Within r2SCAN, a neutral Si vacancy (next to 6 Ni and 3 Pd) in PdNiSi in P31m (27-atom cell) is found to have a density of states within about 0.4 eV of the Fermi energy of 0.420 states/eV per atom.